K5NCl2 [R-3m]
functional: PET-MAD-S 1.6 (machine-learned potential)
volume: 30.5 Å³/atom